* monoclinic SrGe4O9 in C2: DFT (r2SCAN) static permittivity 10.6
* orthorhombic RuCu2 in Cmcm: r²SCAN-L energy of formation 0.26 eV per atom
* Zn8Al in I4/mmm: r²SCAN+rVV10 volume 14.4 Å³ per atom
* orthorhombic In3PAs2 in Cmc21: GFN1-xTB (tight binding) volume 27.5 Å³ per atom